Crystal	Space group	System	Method	Result
AuNi2Sn	P4/mmm	-	N12	volume per atom 14.3 Å3/atom
HgZn3SeTe3	Pmm2	strained +1.12% in shear between [100] and [010]	HSE06 hybrid DFT	mean nearest-neighbor separation 2.607 Å; min. Te–1NN distance 2.653 Å; longest Te bond length in the first coordination shell 2.802 Å